Task: estimate the GGA-PBEsol result for ordered CsTa0.5Nb0.5O3 (R3m).
Answer: density 7.261 g/cm^3, nearest-neighbor distance averaged over all atoms 2.084 Å, unit-cell edge length a 5.893 Å, c lattice constant 14.50 Å and average of the 12 shortest interatomic distances from the Cs site 2.954 Å

Task: estimate the r2SCAN meta-GGA result for CaSbO2Cl (P21/m).
Answer: density 3.985 g/cm^3, nearest-neighbor distance averaged over all atoms 2.221 Å, unit-cell edge length a 6.452 Å, length of lattice vector b 4.021 Å, c lattice constant 7.620 Å and lattice parameter β (conventional cell) 104.9 deg